Crystal & Case & Functional & Remark & Infrared intensity (per cell, field normal to the surface) [km/mol] \\
\hline
(NH2 + H)/Si(100)-(2×1) with one pair on every dimer and all pairs oriented alike along the row & band of the antisymmetric C-H stretch of CH3 bonded to Si (6 modes per cell) at the reacting site after the step N-H* + SiMe3(NMe2) → N-SiMe3* + HNMe2, cell area 1.2 nm² & DFT (PBEsol) & not checked against measurements; the product may have lower forms & 13 \\